{"formula": "Zr2VFe3", "sg": "R-3m", "case": "(01-12) surface, ending in Zr over 2 Fe and, on the other side, ending in VFe over Zr", "xc": "DFT (r2SCAN)", "average surface formation energy [J m⁻²]": 2.44, "tensile surface stress averaged over both faces and all in-plane directions [N/m]": 1.5}